DFT results

Within DFT-r2SCAN, the orthorhombic Mg₂Pd₂H (010) surface (Cmce, orthorhombic) is found to have a surface energy of 1.0 J/m².

Within DFT-r2SCAN, orthorhombic ZrGe₇ (Pmma, orthorhombic) is found to have a formation energy of 0.2 eV per atom.